{"formula": "InGaP2(100) (P-4m2) [zincblende (110)] covered by SrY2O4(001) (Pnma)", "xc": "r2SCAN+rVV10", "work of separation [J/m²]": 0.82, "shortest distance across [Å]": 1.69, "interface dipole [eV]": -1.83}